Calculated properties

## Mo5Si3 (space group I4/mcm), 0.2 at.% excess Si
RPBE + dilute-defect thermodynamics results
remark: the same calculation in r2SCAN missed its lab check on diffusion in compounds
in-plane (basal) effective diffusion activation energy for interstitial Mo at 300 °C, sum of formation and migration energies: 6.98 eV
in-plane (basal) effective diffusion activation energy for interstitial Si at 300 °C, sum of formation and migration energies: 4.87 eV